With r2SCAN+rVV10, we obtain for the band of the bend of OH bonded to Si (mixed with the Si-O stretch of OH bonded to Si; motion of the slab's own bonds; 2 modes per cell) at the reacting site before the step O-H* + SiMe3(OMe) → O-SiMe2(OMe)* + CH4 on α-cristobalite SiO2(101) slab bearing 4.9 single silanols (≡Si-OH) per square nanometer of surface (1.6 nm² cell) (remark: such values missed their lab check in r2SCAN+rVV10) an intensity-weighted ⟨ν̃_harm⟩ of 982 cm^-1.
Calculations on Ti-site Au (Au_Ti) in tetragonal strontium titanium oxide in I4/mcm, no. 140 (charge -2, spin 1/2, about C1 symmetry, nucleus: Sr with 11 O at 2.55 to 2.91 Å, 3.4 Å from the atom with the most spin) with DFT-HSE06 (remark: this charge is never the stable one; some of the distortion may be the host's own; the isotropic part lacks core polarization) yield a smallest-magnitude principal value of the ⁸⁷Sr hyperfine tensor of 0.60 MHz, an intermediate-magnitude principal value of the ⁸⁷Sr hyperfine tensor of 0.66 MHz and a principal HFCC A(⁸⁷Sr), greatest in magnitude of 0.69 MHz.
With rev-vdW-DF2, we obtain for COOH on Ru(0001) with 1.9 preadsorbed MeCp ligands per nm² (1.59 nm² cell) a sum of net atomic Bader charges over the adsorbate of -0.50 e, a Δφ on adsorption of 0.11 eV and a highest harmonic vibrational frequency of the adsorbate of 3476 cm^-1.
With HSE06 on r2SCAN geometries, we obtain for an O atom (bonded to 3 In and 1 Zn; to 4 In without the defect; 3.08 Å from the defect) at an O vacancy (charge +2; the missing O was bonded to 2 In and 2 Zn; nearest metals Zn at 2.1 Å, In at 2.3 Å, Zn at 2.5 Å, In at 3.0 Å and In at 3.6 Å) in amorphous In-Zn mixed oxide with a molar In-to-Zn ratio of 1:1 (remark: such values missed their lab check; a learned potential made the glass; includes a lasting rearrangement of the glass) a ¹⁷O quadrupolar coupling constant C_Q of 3.49 MHz.
With HSE06+D3(BJ), we obtain for H_i near the a-HfO2/1L-WSe2 interface (0.4 Å into the monolayer WSe2 from interface 2, bonded to 1 O at charge +1, bonded to 2 Hf at charge -1) (remark: one site in one model) a spin-only total magnetic moment of the supercell, charge state 0 of 1 μ_B, a shortest interatomic distance from the H atom to a bonded neighbour, Se, charge state 0 of 1.554 Å, an IAO charge of the H atom, charge state 0 of 0.05 e and a highest Hirshfeld atomic spin density, on W, q = 0 of 0.63 μ_B.
Calculations on the vacancy–Nb complex (V_Zr–Nb_Zr) in baddeleyite (zirconium oxide) (charge -3, atom: Nb with 7 O at 1.81 to 2.40 Å, part of the defect) with r2SCAN ΔSCF (remark: such values missed their lab check, which had only other elements) yield a ΔEB(Nb 3d) relative to Nb_Zr (q = +1) of -1.11 eV, an initial-state contribution to the Nb 3d core-level shift relative to substitutional Nb on the Zr site in charge state +1 of -1.23 eV and a final-state component of the Nb 3d CLS (vs. Nb_Zr with q = +1) of 0.12 eV.
Calculations on the gas-phase ligand exchange Ru(EtCp)(dmpd) + AlCl3 → Ru(dmpd)Cl + Al(EtCp)Cl2 (dmpd: 2,4-dimethylpentadienyl) with transition-state theory with Eckart tunneling on PBE0-D3(BJ)//ωB97X-D3(BJ) (remark: not checked against measurements; in ωB97M-V at 300 °C it's limited by the products' separation, so only an upper bound; a lower saddle may exist; the pair may be trapped as a complex) yield a log10 k_HPL at 100 °C (k in cm³/molecule/s) of -33.7, a log10 k_HPL at 200 °C (k in cm³/molecule/s) of -28.2, a log10 k_HPL at 300 °C (k in cm³/molecule/s) of -24.7 and a log10 k_HPL at 400 °C (k in cm³/molecule/s) of -22.2.
Calculations on an N atom (in C4H13HfN2O; bonded to 2 C and Hf) of the adsorbed product of the step O-Hf(NMe2)3* + H2O → O-Hf(NMe2)2(OH)* + HNMe2 (earlier: Hf(NMe2)4 binds at O-H and loses NMe2 as HNMe2) on amorphous InGaZnO4 bearing 6.9 OH groups per square nanometer (coverage 0.86 per nm²) with r2SCAN on r2SCAN+rVV10 geometries (remark: one small patch, and a learned potential made the glass; the surface is metastable, as it has a lower form; the product may have lower forms) yield a Bader atomic charge q(N) in the electronic ground state of -1.29 e, a Bader charge on N in the core-hole state, including the charge of the hole of -1.21 e and an increase in the adsorbate's Bader electron population with the core hole (an overestimate of the charge transfer) of 0.19.